{"compound": "amorphous oxide with a metal composition of In:Ga:Zn = 3:1:1", "system": "O atom (bonded to 3 In; 2.67 Å from the defect) at interstitial H (charge +1; as a hydroxyl; nearest metals In at 2.6 Å, In at 2.6 Å, In at 2.8 Å, In at 2.9 Å and In at 3.1 Å)", "method": "LAK on r2SCAN geometries", "remark": "such values missed their lab check; a learned potential made the glass", "¹⁷O NMR quadrupolar coupling parameter C_Q [MHz]": 4.41}
{"compound": "CN adlayer on the Al-terminated Al₃Ta (110) facet", "system": "1.4 nm² cell", "method": "r2SCAN+rVV10//rev-vdW-DF2", "remark": "not checked against measurements; the surface itself rearranges; may be far too high, as forms that rebuild the surface were set aside", "adlayer energy of formation normalized per adsorbate, 7.2 adsorbates per nm², reference gases CH₄, NH₃ and H₂ [eV]": 2.45}
{"compound": "reduced-density amorphous InGaZnO₄ (ρ = 5.53 g cm⁻³)", "system": "O atom (bonded to 2 In and 1 Ga; 2.53 Å from the defect) at an O vacancy holding one H (charge -1; as H on metal; the missing O was bonded to 2 In and 1 Ga; nearest metals In at 1.4 Å, In at 2.1 Å, Ga at 2.7 Å, Ga at 3.2 Å and Zn at 3.2 Å)", "method": "r²SCAN", "remark": "not checked against measurements; a learned potential made the glass; it may ionize in a larger cell; metals trap two of the electrons, and in HSE06 such forms are almost never as stable as charge +1; without the cell's charged background, about 0.2 eV higher per unit of positive charge; with the core hole its sign may differ", "O 1s BE shift (initial state only) vs. mean O BE of the defect-free film [eV]": -0.46, "initial-state O 1s core-level binding energy shift relative to the same atom in the defect-free structure [eV]": -0.08}
{"compound": "gas-phase dissociation Ge(OH)(acac) → Ge(OH) + acac", "system": "acac: acetylacetonato", "method": "PBE0-D3(BJ)//ωB97X-D3(BJ)", "remark": "not checked against measurements", "BDE at 0 K [eV]": 4.00}